an O vacancy with added H near the interface of orthorhombic Hf0.5Zr0.5O2(100) on amorphous SiO2, 0.7 Å into the orthorhombic Hf0.5Zr0.5O2 from interface 1 by HSE06 (remark: one site in one model; the passivant doesn't stay bonded at the defect; includes a wider rearrangement of the stack; its depth differs with its charge; this method missed its lab check) -> transition level above valence band of orthorhombic Hf0.5Zr0.5O2 (+3/+1) 3.49 eV